Computed values

triclinic CuSb₆O₈(SO₄)₂(010) surface (space group P-1, No. 2), terminated by 2 O, with Sb beneath, from the bulk band edges / r2SCAN+rVV10 / E_vac − E_CBM 5.52 eV
triclinic La₅Gd₃O₁₂(010) surface (space group P1, No. 1), LaO₂-terminated, with La₂O₂ beneath, from the bulk band edges / r2SCAN meta-GGA / E_vac − E_CBM 0.53 eV
orthorhombic CsP₇(110) surface (space group Pbcm, No. 57), terminated by 2 Cs, with P beneath, from the bulk band edges / HSE06 hybrid DFT / E_vac − E_CBM 1.69 eV
Ba2VN3 (space group Cmce), (010) surface, ending in Ba over N, from the bulk band edges / r2SCAN meta-GGA / E_vac − E_CBM 0.25 eV
monoclinic TaVO₄(110) surface (space group C2/m, No. 12), O-terminated, with O and V beneath, from the bulk band edges / r2SCAN+U / E_vac − E_CBM 3.79 eV
monoclinic BiO₂(100) surface (space group C2/c, No. 15), terminated by a half-occupied layer of Bi, with O beneath, from the bulk band edges / HSE06 hybrid DFT / E_vac − E_CBM 3.88 eV
Ba4In2O7 (space group Cmcm), (151) surface, ending in half a plane of Ba over InO2, from the bulk band edges / HSE06 hybrid DFT / E_vac − E_CBM 0.67 eV
monoclinic Mn₃(AsO₄)₂(10-4) surface (space group P2₁/c, No. 14), terminated by a half-occupied layer of O, with a half-occupied layer of O and O beneath, from the bulk band edges / HSE06 hybrid DFT / E_vac − E_CBM 4.23 eV
hexagonal Sr₃GaN₃(0001) surface (space group P6₃/m, No. 176), Sr₃GaN₃-terminated, with Sr₃GaN₃ beneath, from the bulk band edges / HSE06 hybrid DFT / E_vac − E_CBM 2.55 eV
orthorhombic CuHg₂AlTe₄(100) surface (space group Pmn2₁, No. 31), CuAlTe₂-terminated, with Hg₂Te₂ beneath, from the bulk band edges / r2SCAN+rVV10 / E_vac − E_CBM 4.36 eV
hexagonal Rb₂Se₂(10-10) surface (space group P-62m, No. 189), Rb-terminated, with 2 Se, Rb and Rb₂Se₂ beneath, from the bulk band edges / r2SCAN+rVV10 / E_vac − E_CBM 2.58 eV
rhombohedral ordered Sr₀.₅Ca₀.₅F₂(01-12) surface (space group R-3m, No. 166), terminated by 2 F, with SrCa beneath, from the bulk band edges / r2SCAN meta-GGA / E_vac − E_CBM 0.62 eV
Ca2BN2F (space group Pnma), (210) surface, ending in N over F, from the bulk band edges / r2SCAN meta-GGA / E_vac − E_CBM 1.05 eV
triclinic AgBSe₂(-111) surface (space group P-1, No. 2), Ag-terminated, with Se beneath, from the bulk band edges / r2SCAN+rVV10 / E_vac − E_CBM 4.26 eV
rhombohedral SrMnF₆(0001) surface (space group R-3, No. 148), terminated by a half-occupied layer of Sr, with 3 F beneath, from the bulk band edges / r2SCAN+U / E_vac − E_CBM 5.02 eV
triclinic Ca₂AlTiSi₂O₉F(110) surface (space group P1, No. 1), terminated by 2 O, with 2 O and Ca₂AlTiSi₂OF beneath, from the bulk band edges / HSE06 hybrid DFT / E_vac − E_CBM 3.09 eV
cubic Rb₂SiF₆(110) surface (space group Fm-3m, No. 225), terminated by 2 F, with Rb₂SiF₂ beneath, from the bulk band edges / HSE06 hybrid DFT / E_vac − E_CBM 0.50 eV
BaMg2P2 (space group I4/mmm), (001) surface, ending in half a plane of Ba over P, from the bulk band edges / r2SCAN meta-GGA / E_vac − E_CBM 0.82 eV
Ba4HfO6 (space group R-3c), (10-11) surface, ending in Ba over O, from the bulk band edges / r2SCAN meta-GGA / E_vac − E_CBM 0.46 eV
La11Y5O24 (space group C2), (110) surface, ending in LaO2 over Y2O, from the bulk band edges / HSE06 hybrid DFT / E_vac − E_CBM 0.69 eV
monoclinic Zn₃Ta₂O₈(001) surface (space group C2/c, No. 15), terminated by a half-occupied layer of Zn, with O, O, Ta, 2 O, Zn, 2 O, Ta, O, O, 2 Zn and O beneath, from the bulk band edges / r2SCAN meta-GGA / E_vac − E_CBM 3.50 eV
tetragonal Zr₂Pd₂GaBi(101) surface (space group I-42d, No. 122), Pd-terminated, with ZrBi, Pd and ZrGa beneath, from the bulk band edges / HSE06 hybrid DFT / E_vac − E_CBM 3.56 eV
tetragonal CuIn₃P₂S₂(001) surface (space group P-4m2, No. 115), terminated by a half-occupied layer of Cu, with S beneath, from the bulk band edges / r2SCAN meta-GGA / E_vac − E_CBM 4.87 eV
monoclinic InPSe₂S₂(100) surface (space group C2, No. 5), S-terminated, with Se beneath, from the bulk band edges / HSE06 hybrid DFT / E_vac − E_CBM 3.91 eV